First-principles data

- strontium chromium arsenide SrCr2As2 (I4/mmm), ε_[001] = +3.6%, uniaxial: PET-OMat-S (machine-learned potential) (remark: doubtful: it relaxed to a cell whose proportions differ from the given one's by over 8%) strain-induced change in total energy 4.217 meV atom⁻¹, uniaxial stress (tension positive) 1.927 GPa
- TiTaW6 intermetallic (Pmmm), -0.8% isotropic strain within the (001) plane: PET-MAD-S 1.6 (machine-learned potential) strain-induced change in total energy 2.155 meV atom⁻¹, average in-plane normal stress (+ tensile, − compressive) -2.736 GPa
- CN3Ti4 (C2/m), ε_[100] = +0.8%, uniaxial: GFN1-xTB (tight binding) strain-induced change in total energy 0.692 meV atom⁻¹, uniaxial stress (tension positive) 2.339 GPa
- MnIrGa2 intermetallic (P4/mmm), ε_[100] = +0.5%, uniaxial: PET-OMat-S (machine-learned potential) strain-induced change in total energy 0.179 meV atom⁻¹, uniaxial stress (tension positive) 0.785 GPa
- AsGa2P (P3m1), (0001) plane strained biaxially by +3%, remaining dimensions unchanged: DFT (LDA) strain-induced change in total energy 22.40 meV atom⁻¹, average in-plane normal stress (+ tensile, − compressive) 5.333 GPa
- wurtzite SiGe (P63mc), -4.5% uniaxial strain along [11-20]: PW91 strain-induced change in total energy 22.07 meV atom⁻¹, uniaxial stress (tension positive) -7.194 GPa
- AlBN2 (P3m1), -3% biaxial strain in the (0001) plane: DFT-r2SCAN strain-induced change in total energy 30.04 meV atom⁻¹, average in-plane normal stress (+ tensile, − compressive) -19.85 GPa
- GaAlSb2 (R3m), -3% biaxial strain in the (0001) plane: DFT (LDA) strain-induced change in total energy 22.03 meV atom⁻¹, average in-plane normal stress (+ tensile, − compressive) -4.193 GPa
- BST50 (Imm2), +1.5% isotropic strain within the (001) plane: DFT-PBE strain-induced change in total energy 5.250 meV atom⁻¹, average in-plane normal stress (+ tensile, − compressive) 4.465 GPa
- barium tin titanium oxide Ba2SnTiO6 (Amm2), ε_[001] = +1.5%, uniaxial: rigid-ion Morse (force field) (remark: doubtful) strain-induced change in total energy 2.165 meV atom⁻¹, uniaxial stress (tension positive) 3.412 GPa
- In4SbAs3 (P3m1), +0.8% biaxial strain in the (0001) plane: DFT-PBEsol strain-induced change in total energy 1.144 meV atom⁻¹, average in-plane normal stress (+ tensile, − compressive) 0.781 GPa
- cubic SrSnO3 (Pm-3m), -2% uniaxial strain along [111]: PET-OMat-S+D3(BJ) (machine-learned potential) strain-induced change in total energy 3.680 meV atom⁻¹, uniaxial stress (tension positive) -4.346 GPa